DFT results

TiHf2NbO8 in C2/m; DFT (PBE); net magnetic moment μ 0.1 μB/atom